Q: What does PET-OMat-S (machine-learned potential) give for tetragonal TiCo$_{8}$ (space group I4/mmm, No. 139)?
A: The mean atomic volume is 11.3 Å³/atom.

Q: What does HSE06 give for Sc2Ni9Ga (space group P4/mmm) (-2.4% biaxial strain in the (001) plane)?
A: The calculated VBM–CBM gap is 0.00 eV.